Calculated properties

- VGeSb (space group P4/nmm, No. 129), (100) surface, film thickness 9.0 Å: HSE06 magnetic moment 0.27 μB/atom
- YPdZn<sub>4</sub> (space group F-43m, No. 216), hafnium dopant on an yttrium site, substitution level 1/4: r²SCAN (remark: doubtful: the cells may differ in a second way, such as a distortion that only some of them made, so their differences needn't come from the stated change) substitution energy 1.01 eV
- CsCl-type RuAl: WC N(E) within ~0.4 eV of E<sub>F</sub> 0.766 states/eV per atom
- rhombohedral perovskite BiAlO<sub>3</sub>, niobium dopant on a bismuth site, substitution level 1/8: r2SCAN+rVV10 total spin magnetic moment of the cell 2 Bohr magnetons, maximum local spin moment 1.146 Bohr magnetons
- SrMgAgSn<sub>2</sub> (space group I-4m2, No. 119), (100) surface, film thickness 13.8 Å: r2SCAN+D3(BJ) vacuum work function 3.59 eV
- K<sub>2</sub>UO<sub>4</sub> (space group I4/mmm, No. 139), (001) surface, film thickness 6.6 Å: HSE06 calculated bandgap 4.02 eV
- Cs<sub>2</sub>ScCoBr<sub>6</sub> (space group P-3m1, No. 164): AM05 maximum local spin moment 1.896 Bohr magnetons
- Sc<sub>4</sub>Co<sub>6</sub>InGa (space group P-3m1, No. 164): PET-OMat-S (machine-learned potential) volume 14.9 A^3/atom